Computed values

The (100) surface of LaGeSn (I-4m2) (film 4.3 angstroms in thickness) was studied in PET-OMat-S (machine-learned potential), where its surface energy equals 0.57 J m-2.
The (010) surface of ordered W0.8Mo0.2 (Fmmm) (film 9.0 angstroms in thickness) was studied in revPBE (remark: doubtful: it includes the strain energy of another functional's geometry), where its surface energy equals 3.24 J m-2.
The (10-11) surface of Ta2NbC3 (P-62m) (film 10.0 angstroms in thickness) was studied in optB88-vdW (remark: doubtful: it includes the strain energy of another functional's geometry), where its surface energy equals 2.39 J m-2.
Within LDA, the (111) surface of cubic Ag2O (Pn-3m) (8.1 Å film) is found to have a surface energy of 0.73 J m-2.
The (001) surface of MoAlB MAB phase (Cmcm) (6.2 Å film) was studied in PET-OMAD-S (machine-learned potential), where its surface energy equals 2.83 J m-2.
Within GGA-PBEsol, the (001) surface of HfGa2 (I41/amd) (film 12.6 angstroms in thickness) is found to have a surface energy of 1.52 J m-2.
Within PET-MAD-S 1.6 (machine-learned potential), the (11-20) surface of ordered PbS0.5Se0.5 (R-3m) (film 4.2 angstroms in thickness) is found to have a surface energy of 0.22 J m-2.
The (110) surface of TaW (Pm-3m) (9.2 Å film) was studied in GGA-PBE, where its surface energy equals 2.83 J m-2.
The (11-20) surface of CuPt-ordered In0.5Ga0.5P (R3m) (film 8.0 angstroms in thickness) was studied in GGA-PBEsol, where its surface energy equals 0.69 J m-2.
The (11-20) surface of MgSnN2 (P3m1) (film 5.1 angstroms in thickness) was studied in PET-OMAD-S (machine-learned potential), where its surface energy equals 1.45 J m-2.
Within GGA-PBE, the (111) surface of Cu3Au-type HfRh3 (film 4.5 angstroms in thickness) is found to have a surface energy of 2.09 J m-2.
The (110) surface of Al2CoCu (P4/mmm) (film 8.0 angstroms in thickness) was studied in LDA (remark: doubtful: it includes the strain energy of another functional's geometry), where its surface energy equals 1.91 J m-2.